Compound & Space group & Case & Functional & Remark & Result \\
\hline
molybdenum & No. 229 & Cl in an interstitial position, p(HCl) = p(H$_2$) = 1 bar, assuming no compound formation & r2SCAN meta-GGA & not checked against measurements & log10 of the solubility in Cl atoms per host atom (100 °C) -101.6; log10 of the solubility in Cl atoms per host atom (400 °C) -58.4; log10 of the solubility in Cl atoms per host atom (800 °C) -38.3 \\
gas-phase dissociation TiEtCl2 → TiCl2 + C2H5 & - & - & CCSD(T)//ωB97X-D3(BJ) & not checked against measurements & bond dissociation energy at 0 K 2.51 eV \\
silicon-I & - & single vacancy complexed with H in an interstitial position, lowest-energy configuration for each charge state & HSE06 hybrid DFT & it may have changed its form & change in formation energy at -2% biaxial strain in the (001) plane in the most favourable orientation (charge +1, Fermi level at the valence band top) -349 meV; change in formation energy at -1% strain under uniaxial stress along [110] in the most favourable orientation (charge +1, Fermi level at the valence band top) -89 meV \\
gas-phase dissociative ionization e⁻ + Al(acac) → Al + acac⁺ (rearranged) + 2 e⁻ & - & acac: acetylacetonato & B2GP-PLYP-D3(BJ)//ωB97X-D3(BJ) & not checked against measurements & thermochemical threshold energy at 0 K 13.56 eV \\
Pca21-phase Hf$_{0.5}$Zr$_{0.5}$O$_2$ with W on 12.5% and vacancies on 6.25% of the cation sites, the vacancies compensating the dopant charge & - & no applied stress, one SQS realization with cell contents Zr$_{14}$Hf$_{12}$W$_4$O$_{64}$ & DFT (PBEsol) & not checked against measurements; the polar phase is strongly distorted & mean optical permittivity 5.36 \\
V_O + F near the interface of a-HfO$_2$ on a-InGaZn$_4$O$_7$ & - & 1.8 Å from interface 1 on the amorphous InGaZn$_4$O$_7$ side & HSE06 hybrid DFT & one site in one model; a lower structure may be missing; not checked against measurements & binding energy (positive if bound) relative to a free F atom (Fermi level at the VBM of amorphous InGaZn4O7) 1.88 eV; binding energy (positive if bound) relative to a free F atom (Fermi level at mid-gap of amorphous InGaZn4O7) 3.12 eV; binding energy (positive if bound) relative to a free F atom (Fermi level at the CBM of amorphous InGaZn4O7) 4.35 eV \\
V_O + F near the interface of a-HfO$_2$ on a-InGa$_3$Zn$_2$O$_8$ & - & 1.4 Å from interface 1 on the amorphous InGa$_3$Zn$_2$O$_8$ side & HISS & one site in one model; includes a wider rearrangement of the stack; a lower structure may be missing; not checked against measurements & binding energy (positive if bound) relative to a free F atom (Fermi level at the VBM of amorphous InGa3Zn2O8) 0.96 eV; binding energy (positive if bound) relative to a free F atom (Fermi level at mid-gap of amorphous InGa3Zn2O8) 2.86 eV \\
4H-silicon carbide & - & substitutional Ti on the C site, 4H crystal, +2 charged defects at 1E20 cm^-3, Ti relaxes away from the C h-site, interstitial-like with an adjacent vacancy, no scattering by free electrons or holes, direction-averaged & HSE06 (partly with r2SCAN force constants) + T-matrix and Boltzmann transport & the same calculation in r2SCAN missed its lab check on dopants that give free carriers; from a small supercell, whose images affect the defect strongly & lattice thermal conductivity at 300 K (with only the defect's mass change) 284 W/(m K) \\
single substitutional Pt impurity in the surface plane of Cu(110) & - & - & rev-vdW-DF2 & - & height of Pt above the clean surface's top atoms 0.07 Å; displacement of Pt from the lattice site 0.07 Å; distance from Pt to the nearest Cu 2.55 Å; Bader charge of Pt -0.56 e; largest displacement of a host atom 0.04 Å \\
fluorite-type CoSi2 & Fm-3m & Ti on Co's site & r2SCAN meta-GGA & not checked against measurements & lowest principal value of the elastic dipole (positive if it expands the crystal) 1.3 eV; middle principal value of the elastic dipole (positive if it expands the crystal) 19.4 eV; highest principal value of the elastic dipole (positive if it expands the crystal) 19.4 eV \\
anatase titanium dioxide & No. 141 & substitutional Mg on the Ti site complexed with H in an interstitial position, lowest-energy configuration for each charge state & HSE06 hybrid DFT & not checked against measurements & relaxation volume (charge -1, Fermi level at the valence band top) 5.3 Å³; relaxation volume (charge -1, Fermi level at the conduction band bottom) 5.5 Å³; slope of the formation energy with tensile biaxial strain in the (001) plane (charge -1, Fermi level at the valence band top) -161 meV/%; slope of the formation energy with tensile strain under uniaxial stress along [100] (charge -1, Fermi level at the valence band top, minimum over orientations) -92 meV/%; slope of the formation energy with tensile strain under uniaxial stress along [100] (charge -1, Fermi level at the valence band top, maximum over orientations) -36 meV/% \\
gaseous Mg(NMe2) & - & name: (dimethylamido)magnesium & r2SCAN-D4//ωB97X-D3(BJ) & not checked against measurements & vertical ionization energy 7.16 eV; vertical electron affinity 0.96 eV; adiabatic electron affinity 1.07 eV; anion vertical detachment energy 1.09 eV \\
polar orthorhombic (Pca21) HfO2 with Al on 6.25% of the cation sites and Ta on 6.25% of the cation sites & - & stress-free, one quasi-random Hf28Al2Ta2O64 cell, uniform polarization reversal with the polar and spacer layers swapping roles & HSE06 on r2SCAN+rVV10 geometries & - & theoretical band gap (at the transition state) 5.70 eV \\
aqueous equilibrium [In(H2O)6]³⁺ + C2H4O7P2⁴⁻ ⇌ [In(C2H5O7P2)(OH)(H2O)3]⁻ + 2 H2O & - & ligand, in any protonation state: 1-hydroxyethane-1,1-diphosphonate & r2SCAN-D4/SMD//B3LYP-D4 with 12 explicit outer waters & the same calculation in ωB97M-V/SMD missed its lab check; the method's mean absolute error on like measurements is 1.9 log units & log10 of the binding constant at 25 °C 20.1 \\
H$_2$F$_3$⁻-induced Ge–Ge cleavage of GeH$_2$(GeH$_3$)-GeH$_3$ in water (cluster model for Ge) & - & 3 additional explicit water molecules, 1 M etchant, direct pathway without adduct formation & PBE0-D3(BJ)/SMD//B3LYP-D4 & this method missed its lab check & Gibbs energy of the reactant complex relative to the separated reactants (25 °C) 29.0 kJ/mol; Gibbs energy of the transition state relative to the separated reactants (Ge-F forms, Ge-Ge breaks and 3 H transfers, 25 °C) 155.6 kJ/mol; Gibbs energy of the product complex relative to the separated reactants (25 °C) 55.4 kJ/mol \\
beta-Si$_3$N$_4$ (0001) with 6.0 OH and 6.0 NH groups per nm² & - & acetic acid adsorbed, 1.50 nm² supercell & transition-state theory on rev-vdW-DF2//r2SCAN+rVV10 & not checked against measurements; the slab has a lower form & Arrhenius activation energy of molecular desorption (250 °C) 0.62 eV; log10 of the rate constant of molecular desorption in s⁻¹ (150 °C) 9.2; log10 of the rate constant of molecular desorption in s⁻¹ (250 °C) 10.6; log10 of the rate constant of molecular desorption in s⁻¹ (350 °C) 11.6; log10 of the rate constant of molecular desorption in s⁻¹ (450 °C) 12.3 \\